Q: What does r2SCAN+rVV10//rev-vdW-DF2 give for the elementary step *CH$_3$CH$_2$CH$_2$ → *CH$_3$CH$_2$CH + *H on the Si/Ti-terminated (131) facet of TiSi$_2$ (C54 structure, a < b < c) (remark: not checked against measurements)?
A: The ΔE$_r$ (each adsorbed species calculated separately) is -0.03 eV.

Q: What does a collision-limit estimate on r2SCAN-D4//PBE0-D3(BJ) give for the gas-phase reaction [AlCl2(OiPr)]2 → 2 AlCl2(OiPr) (remark: not checked against measurements)?
A: The log10(k∞,max/s⁻¹) at 200 °C is -12.9, the log10(k∞,max/s⁻¹) at 300 °C is -7.0 and the log10(k∞,max/s⁻¹) at 400 °C is -2.9.

Task: estimate the rev-vdW-DF2 result for the H-transfer step from adsorbed CH$_2$CCHC to the Rh(111) surface, CH$_2$CCHC* → CHCCHC* + H*.
Answer: d(C–H) at the transition state for the bond being cleaved 1.51 Å, transition-state imaginary-mode wavenumber with immobile slab atoms, sign dropped 814 cm-1, net atomic Bader charges summed over the adsorbate in the transition state -0.51 e and zero-point energy contribution to the forward activation barrier -0.15 eV

Task: estimate the r2SCAN meta-GGA result for an O atom (bonded to 1 In, 1 Ga and 2 Zn; 3.74 Å from the defect) at interstitial H (charge +1; as a hydroxyl; nearest metals Zn at 2.5 Å, In at 2.6 Å, Ga at 2.9 Å, Zn at 2.9 Å and Zn at 3.1 Å) in a-InGaZnO$_4$ cooled at a rate of 3 × 10¹² K/s (remark: not checked against measurements; a learned potential made the glass; includes a lasting rearrangement of the glass; without the cell's charged background, about 0.2 eV higher per unit of positive charge; with the core hole its sign may differ).
Answer: O 1s binding energy shift without final-state effects, relative to the O average in the defect-free film 0.04 eV and initial-state O 1s core-level binding energy shift relative to the same atom in the defect-free structure 0.02 eV

Task: estimate the r2SCAN on r2SCAN+rVV10 geometries result for the reaction Si-O + H2 → Si-H + H-O of one molecule with one Si-O bond in amorphous HfSiO4 (at one 1.65 Å bond picked as typical, with the attacked Si bonded to 4 O, and the leaving O to 1 Si and 2 Hf at angles of 95° and 127° to the bond) (remark: the same calculation in r2SCAN+rVV10 missed its lab check on reaction energies; a learned potential made the glass; other bonds change too; the search is unsure in glasses with a metal).
Answer: reaction energy relative to the gas-phase molecule and the pristine glass (negative = exothermic) 1.52 eV

Task: estimate the DFT (PBEsol) result for lithium on the gallium site (Li$_{Ga}$) in monoclinic gallium oxide (fourfold-coordinated (tetrahedral) Ga site, net charge -2).
Answer: d(Li–O) for the 2 closest O atoms 1.88 Å, harmonic lithium–oxygen stretch constant for the 2 closest oxygen atoms 3.1 eV/Å², d(Li–O) for the 3rd nearest O atom 1.91 Å, Li–O stretching force constant for the 3rd nearest O atom 2.6 eV/Å², separation between lithium and its 4th closest neighboring oxygen atom 1.96 Å and Li–O stretching force constant for the 4th nearest O atom 1.7 eV/Å²

Task: estimate the LAK result for β-zirconium monosilicide (geometry optimized at the r²SCAN level, axis convention c < a < b).
Answer: specific Sharvin conductance, (001) plane 0.345 ×10¹⁵ S/m², specific Sharvin conductance, (100) plane 0.305 ×10¹⁵ S/m², specific Sharvin conductance, (010) plane 0.296 ×10¹⁵ S/m², specific Sharvin conductance, (110) plane 0.310 ×10¹⁵ S/m², specific Sharvin conductance, (101) plane 0.305 ×10¹⁵ S/m² and specific Sharvin conductance, (011) plane 0.348 ×10¹⁵ S/m²

Task: estimate the ωB97M-V//r2SCAN+rVV10 result for butanethiol adsorbed on aminated m-HfO$_2$(001) with 3.8 bridging NH$_2$/nm² and 3.8 bridging OH/nm² (A = 1.06 nm² per cell) (remark: not checked against measurements; the slab has a lower form).
Answer: energy of molecular adsorption, with negative values meaning bound -0.91 eV

Task: estimate the RPBE//rev-vdW-DF2 result for Al(N(CH$_3$)$_2$)F$_2$ adspecies on the (110) surface of Al/Ir-terminated IrAl (remark: the same calculation in rev-vdW-DF2 missed its lab check).
Answer: adsorption energy E$_{ads}$ (negative = bound) -1.47 eV and energy of formation from Al(s), CH$_4$(g), NH$_3$(g), HF(g) and H$_2$(g) -1.87 eV

Q: What does HSE06-D3(BJ)//r2SCAN+rVV10 with a ωB97M-V cluster correction give for the etch step (*O)2SiF2 + HF(g) + HF(g) → (*O)SiF3 + *OH + HF(g) (HF breaking the Si-O back bond, with a second HF as the proton's relay) on amorphous SiO2 with 4.1 F per nm² (at the Si that starts bonded to F at 1.56, F at 1.58, O at 1.60 and O at 1.61 Å, whose 1.61 Å bond breaks, 1.45 nm² cell) (remark: r2SCAN+rVV10 missed its lab check on barriers; a lower adsorbed state, with the proton already passed, may exist; one patch of a glass that a learned potential made; one site of one small amorphous model; the surface is metastable, as it has a lower form)?
A: The E$_a$ (from the adsorbed state) is 0.80 eV and the largest forward energy span between any two states of the reaction profile, including desorption is 0.80 eV.

Q: What does ωB97M-V/SMD//B3LYP-D4 give for the cleavage of the Zr–O bond by HF in water for the Zr(OH)$_2$F-OZr(OH)$_3$ cluster model of ZrO$_2$ (3 extra explicit H2O, [etchant] = 1 M, incoming ligand coordinates to the metal first) (remark: this method missed its lab check; another path, with a much lower barrier, may be taken instead; the metal has fewer neighbors than in many solids, so may react far more easily than its film; the metal may hold too few waters; ωB97M-V's barriers on metals are below measured ones; forms with a further bridge, which can be much lower, were left out)?
A: The Gibbs free energy of activation ΔG‡ at 25 °C for the greatest climb from the reactants or any previously reached minimum is 35.7 kJ/mol and the log₁₀(k$_{TST}$/s⁻¹) per bond (25 °C, [etchant] = 1 M) is 6.5.

Task: estimate the r2SCAN+rVV10 result for a (110)-cut slab of B1-MgO (Fm-3m) with 10 cationic layers and vacuum on both sides (2×2 slab model with a 50 Å² cross section, 1 H$_2$O added to each of its two faces) (remark: not checked against measurements; sensitive to the arrangement of H; the k-mesh can miss a band edge).
Answer: χ (bulk CBM, two-surface average) 0.08 eV

Q: What does CCSD(T)//ωB97X-D3(BJ) give for the gas-phase dissociative ionization e⁻ + HfBr(NMe2) → HfBr + NMe2⁺ + 2 e⁻ (remark: not checked against measurements; the spin-orbit correction may lower a closed shell slightly too much; a ground state's spin is unsure; the ion is taken intact, though it has a lower isomer)?
A: The thermodynamic threshold (T = 0 K) is 13.15 eV.

Task: estimate the PBE0-D3(BJ)//ωB97X-D3(BJ) result for the gas-phase dissociative electron attachment e⁻ + ZnMe(OtBu) → Zn(OtBu) + CH3⁻ (remark: not checked against measurements).
Answer: thermodynamic threshold (T = 0 K) 3.20 eV

Q: What does PBE0-D3(BJ)//ωB97X-D3(BJ) give for gaseous BH2(CF3) (name: (trifluoromethyl)borane) (remark: not checked against measurements)?
A: The vertical electron affinity (VEA) is 0.80 eV, the adiabatic electron affinity (EA_a) is 1.08 eV and the vertical electron detachment energy of the anion is 1.34 eV.

Task: estimate the DFT (PBEsol) result for the band of the bend of OH bonded to Al (one mode per cell) at the reacting site before the step O-H* + SiMe3(NMe2) → O-SiMe3* + HNMe2 on amorphous Al2O3 with 7.2 OH per nm² (1.1 nm² cell) (remark: not checked against measurements; one small patch, and a learned potential made the glass).
Answer: out-of-plane IR intensity per cell 100 km/mol